Computed values

## reaction Ru(cymene)(chd)* → Ru(chd)* + cymene* on Ru(10-15) precovered with 5.9 O per nm², 1.69 nm² cell, chd: 1,3-cyclohexadiene, cymene: p-cymene
rev-vdW-DF2 results
remark: this method missed its lab check on clean surfaces' barriers; the layer rearranges into a higher form than its reference, and a lower one may exist; an adsorbate's ring lies on the surface, and has nearly left its metal; an adsorbed state may be short-lived; it may split as it lands; the barrier may be far too high, as the path may not begin at the reactant's lowest pose; the search may have missed a lower arrangement of the layer; the path may rise further; only an estimate, as no saddle converged
energy barrier for the surface reaction from the adsorbed initial state: 0.69 eV

## Ti-substituted Pca2₁ Hf₀.₅Zr₀.₅O₂, 12.5% of cation sites, (111) film under 0% biaxial strain, one quasirandom Hf₁₄Zr₁₄Ti₄O₆₄ supercell, lowest of the unconstrained polarization-reversal paths found, 32 f.u. reversed
r2SCAN+rVV10 results
remark: not checked against measurements; may be too low
energy barrier to polarisation reversal, ΔEb: 31.9 meV per formula unit

## zinc-blende InP (#216), In_P defect, charge 0, spin 1, about C3v symmetry, nucleus: In with 4 P at 2.54 to 2.56 Å, 6.56 Å from the atom with the most spin, mean of 3 alike
DD-PBE0 on HSE06 geometries results
∫(ρ↑ − ρ↓) dV over the atom's Voronoi cell: 0.008 electrons

## alpha-quartz SiO₂, Zr_Si–N_O, charge +2, spin 1/2, about C1 symmetry, nucleus: Si with 4 O at 1.58 to 1.74 Å, 2.74 Å from the atom with the most spin
PBEsol on HSE06 geometries results
remark: the isotropic part lacks core polarization
Fermi-contact hyperfine coupling a for silicon-29: 5.97 MHz
²⁹Si dipolar hyperfine coupling T (A∥ = a_iso + 2T): -1.10 MHz